Co adatom on bare TiN(100) | r2SCAN+rVV10 (remark: this method missed its lab check on metal adatoms; the program warned about an electronic state; functionals disagree on its spin) | adsorption energy from the free atom (negative if bound) -2.310 eV
isolated Cu adatom on Cu(111) biaxially stretched by 3% | RPBE (remark: the same calculation in r2SCAN+rVV10 missed its lab check on metal adatoms) | adsorption energy from the free atom (negative if bound) -2.281 eV
lone Ir adatom on 3% biaxially compressed W(110) | r2SCAN+rVV10 (remark: this method missed its lab check on metal adatoms) | adsorption energy from the free atom (negative if bound) -7.735 eV
single Cu atom adsorbed on a pseudomorphic Nb bilayer on Ta(110) | PBEsol (remark: the same calculation in r2SCAN+rVV10 missed its lab check on metal adatoms; the added element's arrangement is assumed) | adsorption energy from the free atom (negative if bound) -3.734 eV
lone Ni ad-atom on Ru(0001) | RPBE (remark: the same calculation in r2SCAN+rVV10 missed its lab check on metal adatoms) | adsorption energy from the free atom (negative if bound) -3.601 eV
a single Ru adatom on Co(0001) with Si in a quarter of its top layer | r2SCAN+rVV10 (remark: this method missed its lab check on metal adatoms; the added element's arrangement is assumed) | adsorption energy from the free atom (negative if bound) -4.433 eV
lone Sn ad-atom on Ag(111) | PBEsol (remark: the same calculation in r2SCAN+rVV10 missed its lab check on metal adatoms) | adsorption energy from the free atom (negative if bound) -3.188 eV
lone Mo ad-atom on Au(100) | RPBE (remark: the same calculation in r2SCAN+rVV10 missed its lab check on metal adatoms; the adatom is metastable, as it's lower once it enters or rearranges the surface; functionals disagree on its spin) | adsorption energy from the free atom (negative if bound) -2.562 eV
Cu/m-HfO2(-111) (single adatom, clean surface) | PBEsol (remark: the same calculation in r2SCAN+rVV10 missed its lab check on metal adatoms) | adsorption energy from the free atom (negative if bound) -1.506 eV
lone Mo ad-atom on Ir(110) | r2SCAN+rVV10 (remark: this method missed its lab check on metal adatoms; the program warned about an electronic state; the slab's magnetism may be an artefact) | adsorption energy from the free atom (negative if bound) -5.900 eV
a single Al adatom on Si(111), with one H on each top Si atom | PBEsol (remark: the same calculation in r2SCAN+rVV10 missed its lab check on metal adatoms; the adatom is only metastable, as it can react with the surface) | adsorption energy from the free atom (negative if bound) -1.370 eV
single Rh adatom on the Rh_0.75Au_0.25 surface alloy on Rh(111) (alloyed in the top layer only) | RPBE (remark: the same calculation in r2SCAN+rVV10 missed its lab check on metal adatoms; functionals disagree on its spin; the added element's arrangement is assumed) | adsorption energy from the free atom (negative if bound) -3.652 eV